wurtzite ZnO (space group P63mc), vanadium (V, which isn't a vacancy) on Zn's site by DD-RSH-CAM => distance from the V atom to its nearest neighbour, O (charge +3) 1.69 Å, displacement of the V atom from the lattice site (charge +3) 0.01 Å, distance from the V atom to its nearest neighbour, O (charge +2) 1.78 Å, displacement of the V atom from the lattice site (charge +2) 0.02 Å, distance from the V atom to its nearest neighbour, O (charge +1) 1.90 Å, displacement of the V atom from the lattice site (charge +1) 0.02 Å